First-principles data

At the r2SCAN+D3(BJ) level, Tl2Ga2Se3Te (R3m) (+0.8% (0001) biaxial strain) shows a volume per atom of 29.3 Å3/atom.
At the r²SCAN level, InGaV2O8 (C2/m) shows a maximum zone-centre phonon frequency ω_max of the modelled cell of 961.5 1/cm and an enthalpy of mixing ΔH_mix from the Cmcm end members InVO4 and GaVO4 of -1.058 meV atom⁻¹.
At the optB86b-vdW level, Sr2CrO2Cl2 (I4/mmm) (remark: not the ground state; doubtful: it includes the strain energy of another functional's geometry) shows an E_form of -2.52 eV/atom.
According to LDA, MgGeO3 (magnesium metagermanate) (R32) has an E_form of -2.51 eV/atom. In the lab, MgGeO3 (phase not stated) shows a formation enthalpy of -1208.3 kJ/mol (298 K).